{"formula": "monoclinic RuY3Si3", "sg": "#12", "case": "neutral vacant Y site (Va_Y), Wyckoff 4i, x = 0.1, y = 0, z = 0.92, yttrium-rich growth", "xc": "r2SCAN meta-GGA", "formation energy without structural relaxation [eV]": 3.46, "Δμ_tot [Bohr magnetons]": 0.3}
{"formula": "hexagonal Ni13Y3B2", "sg": "#191", "case": "neutral vacant Y site (Va_Y), 1a site (0, 0, 0), Y-rich conditions", "xc": "r2SCAN meta-GGA", "formation energy without structural relaxation [eV]": 4.13, "Δμ_tot [Bohr magnetons]": 0.0}
{"formula": "monoclinic Sn2AuAg6", "sg": "#15", "case": "neutral vacant Ag site (Va_Ag), 8f position, fractional coordinates 0.04, 0.13, 0.46, silver-rich environment", "xc": "r2SCAN meta-GGA", "formation energy without structural relaxation [eV]": 0.48, "Δμ_tot [Bohr magnetons]": 0.0}
{"formula": "tetragonal Ga2Sr3O6", "sg": "#139", "case": "neutral vacant Ga site (Va_Ga), in the gallium-rich limit", "xc": "r2SCAN meta-GGA", "formation energy without structural relaxation [eV]": 9.69}
{"formula": "orthorhombic Sn4Mn4La3", "sg": "#71", "case": "neutral vacant Sn site (Va_Sn), Sn-rich environment, lattice site 4h, frac. coords 0 0.2 0.5", "xc": "r2SCAN meta-GGA", "formation energy without structural relaxation [eV]": 2.97, "Δμ_tot [Bohr magnetons]": 0.0}
{"formula": "tetragonal Sn2ZnPtBa", "sg": "#129", "case": "neutral vacant Sn site (Va_Sn), Wyckoff 2c, x = 0.25, y = 0.25, z = 0.86, tin-rich", "xc": "r2SCAN meta-GGA", "remark": "ends as Zn on Sn's site beside a vacancy of Zn", "formation energy without structural relaxation [eV]": 2.41, "Δμ_tot [Bohr magnetons]": 0.0}
{"formula": "Bi10Mo3O24", "sg": "C2", "case": "neutral O vacancy, site 4c at 0.18 0.57 0.64, O-rich", "xc": "r2SCAN meta-GGA", "formation energy without structural relaxation [eV]": 3.84, "Δμ_tot [Bohr magnetons]": 0.0}
{"formula": "orthorhombic Nb2PS10", "sg": "#18", "case": "neutral vacant S site (Va_S), Wyckoff 4c, x = 0.2, y = 0.39, z = 0.42, sulfur-rich", "xc": "r²SCAN+rVV10", "formation energy without structural relaxation [eV]": 1.44, "Δμ_tot [Bohr magnetons]": 0.0}
{"formula": "MoRu7", "sg": "P-6m2", "case": "neutral Ru vacancy, site 3j at 0.5 0.5 0, Ru-rich", "xc": "r2SCAN meta-GGA", "formation energy without structural relaxation [eV]": 2.88, "Δμ_tot [Bohr magnetons]": 0.0}
{"formula": "rhombohedral Ga4HgAs4Se", "sg": "#160", "case": "neutral vacant Se site (Va_Se), in the selenium-rich limit", "xc": "r²SCAN+rVV10", "formation energy without structural relaxation [eV]": 2.86, "Δμ_tot [Bohr magnetons]": 0.0}
{"formula": "rhombohedral BiLa3O6", "sg": "#148", "case": "neutral vacant La site (Va_La), in the lanthanum-rich limit", "xc": "r2SCAN meta-GGA", "formation energy without structural relaxation [eV]": 13.51, "Δμ_tot [Bohr magnetons]": 1}
{"formula": "strontium fluorapatite (Sr5P3O12F)", "case": "neutral vacant F site (Va_F), in the fluorine-rich limit", "xc": "r2SCAN meta-GGA", "formation energy without structural relaxation [eV]": 6.77, "Δμ_tot [Bohr magnetons]": 1}
{"formula": "tetragonal IrZrSr2O6", "sg": "#87", "case": "neutral vacant Sr site (Va_Sr), in the strontium-rich limit", "xc": "r2SCAN meta-GGA", "formation energy without structural relaxation [eV]": 7.06, "Δμ_tot [Bohr magnetons]": 2}
{"formula": "Sr5(BO3)3F", "sg": "Pnma", "case": "neutral O vacancy, site 8d at 0.22 0.04 0.6, O-rich", "xc": "r2SCAN meta-GGA", "formation energy without structural relaxation [eV]": 6.59, "Δμ_tot [Bohr magnetons]": 0.0}
{"formula": "orthorhombic CaGeO3 perovskite", "case": "neutral vacant O site (Va_O), Wyckoff 4c, x = 0.49, y = 0.25, z = 0.57, oxygen-rich", "xc": "r2SCAN meta-GGA", "formation energy without structural relaxation [eV]": 5.13, "Δμ_tot [Bohr magnetons]": 0.0}
{"formula": "CrCoP", "sg": "Pnma", "case": "neutral Co vacancy, Co-rich", "xc": "r2SCAN meta-GGA", "formation energy without structural relaxation [eV]": 1.10, "Δμ_tot [Bohr magnetons]": -0.4}